Simulation summary

r2SCAN on HSE06 geometries run on wurtzite AlN (P63mc), Ti on Al's site next to Y on Al's site, charge -1, spin 1, about Cs symmetry, nucleus: Al with 4 N at 1.89 to 1.92 Å, 2.85 Å from the atom with the most spin finished: aluminum-27 nuclear quadrupole coupling eQV_zz/h = -1.58 MHz, ∫(ρ↑ − ρ↓) dV over the atom's Voronoi cell = 0.034 electrons
DD-PBE0 on HSE06 geometries run on α-Al2O3, Zn-F pair (Zn_Al–F_O), charge +1, spin 1/2, about C1 symmetry, nucleus: Al with 6 O at 1.83 to 1.99 Å, 1.91 Å from the atom with the most spin finished: aluminum-27 nuclear quadrupole coupling eQV_zz/h = -3.27 MHz, ∫(ρ↑ − ρ↓) dV over the atom's Voronoi cell = -0.008 electrons
PBEsol on HSE06 geometries run on ordered Hf0.5Zr0.5O2 (Pc, #7), Al-Al pair (Al_Hf–Al_Hf), polar orthorhombic phase, Hf and Zr in alternate (001) planes, charge -1, spin 1/2, about C1 symmetry, nucleus: Al with 5 O at 1.86 to 2.21 Å, part of the defect, 2.75 Å from the atom with the most spin (remark: this charge is never the stable one) finished: aluminum-27 nuclear quadrupole coupling eQV_zz/h = 6.57 MHz, ∫(ρ↑ − ρ↓) dV over the atom's Voronoi cell = -0.001 electrons
r2SCAN on HSE06 geometries run on HfO2 (Pca21), Al on Hf's site next to F on O's site, charge -1, spin 1/2, on the O site with 3 Hf at a mean 2.10 Å, about C1 symmetry, nucleus: Al with 5 O at 1.89 to 2.00 Å and 1 F at 1.94 Å, part of the defect, 3.94 Å from the atom with the most spin (remark: this charge is never the stable one; the electron may be partly the host's own) finished: aluminum-27 nuclear quadrupole coupling eQV_zz/h = 4.21 MHz, ∫(ρ↑ − ρ↓) dV over the atom's Voronoi cell = 0.001 electrons
r2SCAN on HSE06 geometries run on rutile GeO2 (P42/mnm, #136), Si-Al pair (Si_Ge–Al_Ge), charge 0, spin 1/2, about Cs symmetry, nucleus: Al with 6 O at 1.84 to 2.01 Å, part of the defect, 2.01 Å from the atom with the most spin finished: aluminum-27 nuclear quadrupole coupling eQV_zz/h = -4.12 MHz, ∫(ρ↑ − ρ↓) dV over the atom's Voronoi cell = -0.006 electrons